Computed values

With DFT-PBE, we obtain for AlMoCo6 (space group P-6m2, No. 187) (under biaxial strain of +1.6% in the (11-20) plane, other dimensions fixed) (remark: doubtful) an energy relative to the unstrained cell of 8.434 meV/atom.
Calculations on WMoSe4 (space group P-6m2, No. 187) (under biaxial strain of +4.5% in the (0001) plane, other dimensions fixed) with GFN1-xTB (tight binding) yield an energy relative to the unstrained cell of 40.99 meV/atom and a mean in-plane stress, positive in tension of 6.939 GPa.
Calculations on NaGe2N3 (space group Cmc2_1, No. 36) (-2.25% strain applied along the [010] axis) with DFT-PBE yield an energy relative to the unstrained cell of 3.905 meV/atom and a uniaxial stress, positive in tension of -4.396 GPa.
Calculations on rutile-type magnesium difluoride ((001) in-plane biaxial strain of -0.8%) with CHGNet 0.3.0 (machine-learned potential) yield an energy relative to the unstrained cell of 0.673 meV/atom and a mean in-plane stress, positive in tension of -1.250 GPa.